Task: estimate the r2SCAN meta-GGA result for Rh2Au2Zn3 in R-3m.
Answer: nearest neighbours (Rh–Zn) 2.53 Å and nearest neighbours (Au–Zn) 2.62 Å

Q: What does r2SCAN meta-GGA give for Cu5As in Cmmm?
A: The nearest neighbours (Cu–Cu) is 2.51 Å and the nearest neighbours (Cu–As) is 2.58 Å.

Q: What does r2SCAN meta-GGA give for Ni2AgSn4 in R-3m?
A: The nearest neighbours (Ni–Sn) is 2.59 Å and the nearest neighbours (Ni–Ag) is 2.69 Å.

Q: What does r2SCAN+rVV10 give for PtIrS4 in C2/m?
A: The nearest neighbours (Ir–S) is 2.36 Å and the nearest neighbours (Pt–S) is 2.38 Å.

Q: What does r2SCAN meta-GGA give for La2PdAu3Ge4 in P4mm?
A: The nearest neighbours (Pd–Ge) is 2.47 Å, the nearest neighbours (Au–Ge) is 2.50 Å, the nearest neighbours (La–Ge) is 3.34 Å and the nearest neighbours (La–Au) is 3.38 Å.

Task: estimate the r2SCAN meta-GGA result for SrRh2Ga2 in Fddd.
Answer: nearest neighbours (Rh–Ga) 2.41 Å and nearest neighbours (Sr–Rh) 3.29 Å

Task: estimate the r2SCAN meta-GGA result for Au5Al2Sn2 in P-1.
Answer: nearest neighbours (Au–Al) 2.56 Å and nearest neighbours (Au–Sn) 2.83 Å

Q: What does r2SCAN meta-GGA give for Ti4GaSi in P4/mcc?
A: The nearest neighbours (Ga–Ga) is 2.48 Å, the nearest neighbours (Si–Si) is 2.48 Å and the nearest neighbours (Ti–Si) is 2.63 Å.

Q: What does r2SCAN+rVV10 give for NaOsOCl4 in C2/m?
A: The nearest neighbours (Os–O) is 1.85 Å, the nearest neighbours (Os–Cl) is 2.34 Å and the nearest neighbours (Na–Cl) is 2.95 Å.

Task: estimate the r2SCAN meta-GGA result for ErPdPb in P-62m.
Answer: nearest neighbours (Pd–Pb) 2.83 Å and nearest neighbours (Er–Pd) 3.05 Å

Task: estimate the r2SCAN+rVV10 result for K2Tb2ZrSe6 in C2/m.
Answer: nearest neighbours (Zr–Se) 2.72 Å, nearest neighbours (Tb–Se) 2.86 Å and nearest neighbours (K–Se) 3.25 Å

Q: What does r2SCAN meta-GGA give for AgNi5Se8 in F-43m?
A: The nearest neighbours (Ni–Se) is 2.36 Å and the nearest neighbours (Ag–Se) is 2.49 Å.

Q: What does r2SCAN meta-GGA give for GdS in Fm-3m?
A: The nearest neighbours (Gd–S) is 2.79 Å.

Task: estimate the r2SCAN meta-GGA result for CaMg9Rh2 in I41/amd.
Answer: nearest neighbours (Mg–Rh) 2.75 Å, nearest neighbours (Mg–Mg) 2.84 Å and nearest neighbours (Ca–Mg) 3.63 Å

Task: estimate the r2SCAN meta-GGA result for Ca2Ag2Au15 in R-3m.
Answer: nearest neighbours (Au–Au) 2.74 Å, nearest neighbours (Ag–Ag) 2.77 Å and nearest neighbours (Ca–Au) 3.31 Å

Q: What does r2SCAN+rVV10 give for Ca2La3YTe6 in C2/m?
A: The nearest neighbours (Y–Te) is 3.09 Å, the nearest neighbours (Ca–Te) is 3.12 Å and the nearest neighbours (La–Te) is 3.23 Å.

Q: What does r2SCAN meta-GGA give for Eu2RuH6 in Fm-3m?
A: The nearest neighbours (Ru–H) is 1.72 Å and the nearest neighbours (Eu–H) is 2.64 Å.

Task: estimate the r2SCAN+rVV10 result for NiNTe in P21/c.
Answer: nearest neighbours (N–N) 1.10 Å and nearest neighbours (Ni–Te) 2.47 Å

Task: estimate the r2SCAN meta-GGA result for RaTiO3 in Pm-3m.
Answer: nearest neighbours (Ti–O) 2.03 Å and nearest neighbours (Ra–O) 2.86 Å

Q: What does r2SCAN meta-GGA give for Ba5Zn in C2/m?
A: The nearest neighbours (Ba–Zn) is 3.45 Å and the nearest neighbours (Ba–Ba) is 3.98 Å.

Q: What does r2SCAN+rVV10 give for Sr2Sb in P4/nmm?
A: The nearest neighbours (Sr–Sb) is 3.37 Å.

Task: estimate the r2SCAN meta-GGA result for NdIrGe2 in Immm.
Answer: nearest neighbours (Ir–Ge) 2.47 Å, nearest neighbours (Ge–Ge) 2.51 Å, nearest neighbours (Nd–Ge) 3.01 Å and nearest neighbours (Nd–Ir) 3.23 Å

Task: estimate the r2SCAN+rVV10 result for C6H8MnN8O4 in Pnnm.
Answer: nearest neighbours (N–H) 1.02 Å, nearest neighbours (C–H) 1.08 Å, nearest neighbours (C–O) 1.25 Å, nearest neighbours (C–N) 1.31 Å and nearest neighbours (Mn–O) 2.17 Å

Q: What does r2SCAN+rVV10 give for AgSnSiSe4 in I-4?
A: The nearest neighbours (Si–Se) is 2.28 Å, the nearest neighbours (Ag–Se) is 2.62 Å and the nearest neighbours (Sn–Se) is 2.74 Å.

Q: What does r2SCAN meta-GGA give for ordered Cs0.5K0.5Fe2S3 in Amm2?
A: The nearest neighbours (Fe–S) is 2.21 Å, the nearest neighbours (K–S) is 3.46 Å and the nearest neighbours (Cs–S) is 3.58 Å.

Task: estimate the r2SCAN+rVV10 result for NaCeCuTe3 in Cmcm.
Answer: nearest neighbours (Cu–Te) 2.60 Å, nearest neighbours (Ce–Te) 3.06 Å and nearest neighbours (Na–Te) 3.28 Å

Q: What does r2SCAN+rVV10 give for BaHfZnAs3 in P21/m?
A: The nearest neighbours (Zn–As) is 2.46 Å, the nearest neighbours (Hf–As) is 2.68 Å and the nearest neighbours (Ba–As) is 3.24 Å.

Task: estimate the r2SCAN meta-GGA result for Li2PbGeSe4 in Cm.
Answer: nearest neighbours (Ge–Se) 2.35 Å, nearest neighbours (Li–Se) 2.58 Å and nearest neighbours (Pb–Se) 2.98 Å

Q: What does r2SCAN meta-GGA give for Hf4GeN2 in Cmcm?
A: The nearest neighbours (Hf–N) is 2.20 Å and the nearest neighbours (Hf–Ge) is 2.63 Å.

Q: What does r2SCAN meta-GGA give for NaCa2PuF8 in I4/mmm?
A: The nearest neighbours (Ca–F) is 2.36 Å, the nearest neighbours (Pu–F) is 2.38 Å and the nearest neighbours (Na–F) is 2.43 Å.

Q: What does r2SCAN meta-GGA give for Ta5Ga2As in Fmmm?
A: The nearest neighbours (Ta–Ta) is 2.56 Å, the nearest neighbours (Ga–Ga) is 2.57 Å, the nearest neighbours (Ta–As) is 2.65 Å and the nearest neighbours (Ta–Ga) is 2.71 Å.

Task: estimate the r2SCAN meta-GGA result for CaPdPb in Pnma.
Answer: nearest neighbours (Pd–Pb) 2.77 Å and nearest neighbours (Ca–Pd) 3.11 Å